(100) NiZnAl<sub>4</sub> surface (space group I422), 6.0 Å thick film / GGA-PBEsol / electron work function 4.39 eV
(110) IrCoAl<sub>2</sub> surface (space group P4/mmm), 6.2 Å thick film / GGA-PBEsol / electron work function 5.00 eV